We ran PET-OMat-S (machine-learned potential) on Co<sub>5</sub>Si [Cmmm] (remark: without LO-TO splitting) and found that its highest phonon wavenumber at q = 0 (without LO–TO splitting) is 305 cm⁻¹.
When C40 VSi<sub>2</sub> [P6<sub>2</sub>22] (+2% equibiaxial strain in (11-20)) is calculated with HSE06 (remark: without LO-TO splitting), the highest phonon wavenumber at q = 0 (without LO–TO splitting) is 420 cm⁻¹.
We ran PBEsol on Nb<sub>2</sub>TiMo<sub>4</sub> [R3m] (remark: without LO-TO splitting) and found that its highest phonon wavenumber at q = 0 (without LO–TO splitting) is 279 cm⁻¹.
When PtPd<sub>2</sub>Cu [Cmmm] is calculated with HISS (remark: without LO-TO splitting), the highest phonon wavenumber at q = 0 (without LO–TO splitting) is 243 cm⁻¹.
When La<sub>2</sub>AlTe [Cmcm] (using the La<sub>2</sub>InTe cell parameters) is calculated with PET-MAD-S 1.6 (machine-learned potential) (remark: without LO-TO splitting), the highest phonon wavenumber at q = 0 (without LO–TO splitting) is 202 cm⁻¹.
We ran rVV10 on 1T-TiS<sub>2</sub> [P-3m1] (remark: without LO-TO splitting) and found that its highest phonon wavenumber at q = 0 (without LO–TO splitting) is 349 cm⁻¹.
We ran PBEsol on KMgN<sub>3</sub>O<sub>6</sub> [R3] (remark: without LO-TO splitting) and found that its highest phonon wavenumber at q = 0 (without LO–TO splitting) is 1382 cm⁻¹.
We ran r2SCAN on LiGa<sub>3</sub>As<sub>2</sub>Te<sub>2</sub> [P-4m2] (remark: without LO-TO splitting) and found that its highest phonon wavenumber at q = 0 (without LO–TO splitting) is 368 cm⁻¹.
When FeAs<sub>2</sub> [Pnnm] (P = 2 GPa) is calculated with PET-OMAD-S (machine-learned potential) (remark: without LO-TO splitting), the highest phonon wavenumber at q = 0 (without LO–TO splitting) is 334 cm⁻¹.
When Heusler HfPd2Sn [Fm-3m] (+0.8% biaxial strain in the (001) plane) is calculated with PBEsol (remark: without LO-TO splitting), the highest phonon wavenumber at q = 0 (without LO–TO splitting) is 151 cm⁻¹.
When Zn<sub>3</sub>TeS<sub>2</sub> [I2<sub>1</sub>2<sub>1</sub>2<sub>1</sub>] (+1% equibiaxial strain in (001)) is calculated with PBEsol (remark: without LO-TO splitting), the highest phonon wavenumber at q = 0 (without LO–TO splitting) is 317 cm⁻¹.
When WFe<sub>3</sub> [Pm-3m] is calculated with HISS (remark: doubtful; without LO-TO splitting), the highest phonon wavenumber at q = 0 (without LO–TO splitting) is 248 cm⁻¹.
We ran SG4 on InBiO<sub>2</sub> [R-3m] (remark: without LO-TO splitting) and found that its highest phonon wavenumber at q = 0 (without LO–TO splitting) is 509 cm⁻¹.
When K<sub>3</sub>Cd<sub>2</sub>Cl<sub>7</sub> [I4/mmm] (using the Rb<sub>3</sub>Cd<sub>2</sub>Cl<sub>7</sub> cell parameters) is calculated with SevenNet-0 (machine-learned potential) (remark: without LO-TO splitting), the highest phonon wavenumber at q = 0 (without LO–TO splitting) is 205 cm⁻¹.
We ran PBEsol on TaIrRhZn [I-4m2] (+0.75% uniaxial deformation along [001]) (remark: without LO-TO splitting) and found that its highest phonon wavenumber at q = 0 (without LO–TO splitting) is 204 cm⁻¹.
We ran PET-OMat-S (machine-learned potential) on Ni<sub>2</sub>Cu<sub>2</sub>Al [I4/mmm] (remark: without LO-TO splitting) and found that its highest phonon wavenumber at q = 0 (without LO–TO splitting) is 327 cm⁻¹.